Simulation summary

formula & symmetry & system & method & remark & result \\
\hline
Pt$_2$Pd$_2$Sn & - & (100)-cut slab, approximately 9 Å in thickness, {100}-oriented in the parent tetragonal frame, cobalt in place of the outermost palladium & HSE06 hybrid DFT & - & calculated band gap 0.00 eV \\
RhCu$_5$Al$_6$ & Cmmm, #65 & - & HSE06 hybrid DFT & - & calculated band gap 0.00 eV \\
Ta$_2$PdSe$_6$ & C2/m, #12 & neutral Pd monovacancy, vs. pure elements, 45 atoms/cell & r²SCAN-L & doubtful: it includes the strain energy of another functional's geometry & formation energy 1.91 eV \\
Sc$_4$Pd$_4$SnPb & P4/m, #83 & - & DFT (PBEsol) & - & formation energy -0.86 eV per atom \\
SnAsSe$_3$ & P6$_3$mc, #186 & isolated sheet, layer count 1 & HSE06+D3(BJ) & doubtful: it includes the strain energy of another functional's geometry & formation energy -0.13 eV per atom \\
Cu$_3$TaSe$_2$Te$_2$ & Cmm2, #35 & Ag at the Cu position (site 2 of 2), substituted fraction x = 1/12 & r2SCAN meta-GGA & - & substitution energy 0.20 eV \\
La4AsPSe2 & C2 & - & DFT (PBEsol) & - & density of states within about 0.4 eV of the Fermi level 0.411 states/eV per atom; energy of mixing from La2AsSe and La2PSe in the C2/c structure 1.846 meV/atom \\
Y3IrAl3SnGe & P3 & neutral Y vacancy, 27-atom cell, from the pure elements & DFT (PBEsol) & - & formation energy 3.23 eV \\
CrIr$_3$ & Pm-3m, #221 & Ag at the Cr position, substituted fraction x = 1/8 & DFT (PBEsol) & - & substitution energy 2.29 eV \\
MnP-type molybdenum monoarsenide & - & - & MACE-MPA-0 (machine-learned potential) & - & formation energy -0.26 eV per atom \\
Ti$_2$SnN & - & (11-20)-cut slab, ≈8-Å-thick layer with the outermost Sn substituted by Pb, indices in the ordered crystal's lattice basis & HSE06 hybrid DFT & - & density of states within about 0.2 eV of the Fermi level 0.365 states/eV per atom \\
Nb$_4$B$_2$SnS & P-6m2, #187 & (11-20) facet, 8.2 Å thin film & r2SCAN meta-GGA & - & density of states within about 0.2 eV of the Fermi level 0.564 states/eV per atom \\
UTcC$_2$ & Pnma, #62 & (001) facet, 16.4 Å thin film & MS-PBEl & doubtful: it includes the strain energy of another functional's geometry & surface energy 2.70 J/m² \\
LaPt$_4$Ag & F-43m, #216 & In at the Ag position, substituted fraction x = 1/8 & BEEF-vdW & - & density of states within about 0.4 eV of the Fermi level 0.549 states/eV per atom \\
LaTiAlGe$_2$ & I-4m2, #119 & - & r²SCAN+SOC & - & density of states within about 0.2 eV of the Fermi level 0.656 states/eV per atom \\
CdPd$_8$Te$_6$ & Cm, #8 & close dopant pair & HSE12s & - & density of states within about 0.4 eV of the Fermi level 0.385 states/eV per atom \\